HSE06 hybrid DFT predicts that the (11-20) surface of Cd2SSe (P3m1) (8.4 Å film) has a calculated bandgap of 2.71 eV.
MACE-MPA-0 (machine-learned potential) gives the (110) surface of TiFe (Pm-3m) (4.1 Å film) a surface energy σ of 2.26 J/m^2.